At the r2SCAN+rVV10 level, Sn₂Tl₂S₃ (I2₁3, cubic) shows a net spin moment of 0.0 μB/atom.
At the r2SCAN level, GeNb₄Te₈ (Imm2, orthorhombic) shows a net spin moment of 0.0 μB/atom.
At the r2SCAN level, HfNi2N (P21/c) (remark: the magnetic order is undecided) shows a net spin moment of 0.3 μB/atom.
According to r2SCAN, alpha-MoB2 (P6/mmm) has a net spin moment of 0.0 μB/atom.
At the r2SCAN+U level, NiAgF₃ (Pnma, orthorhombic) shows a net spin moment of 0.0 μB/atom.
At the rev-vdW-DF2 level, SnHfSe₃ (R-3, rhombohedral) shows a net spin moment of 0.0 μB/atom.
At the r2SCAN+U+rVV10 level, TiSbCO5 (P21/c) shows a net spin moment of 0.0 μB/atom.
At the r2SCAN level, BiGdO₃ (P31m, trigonal) (remark: the magnetic order is undecided) shows a net spin moment of 0.5 μB/atom.